crystal & space group & system & theory & ΔEf [eV per atom] \\
\hline
triclinic Cu2FeMg & P1 & - & DFT (r2SCAN) & -0.06 \\
trigonal InAg2LaO4 & P-3 & no spin & DFT (r2SCAN) & -1.76 \\
cubic Sn12Fe4LaCa3 & Pm-3n & - & DFT (r2SCAN) & -0.21 \\
trigonal Ga2Ge7 & P31m & - & DFT (r2SCAN) & 0.07 \\
trigonal WCrN2 & P-3m1 & - & DFT (r2SCAN) & -0.53 \\
BaSnRuO5 & R-3m & - & DFT (r2SCAN) & -1.93 \\
orthorhombic Si2O3S & Cmcm & - & r²SCAN+rVV10 & -2.40 \\
tetragonal WSnO3 & P4/nmm & - & r²SCAN+rVV10 & -1.66 \\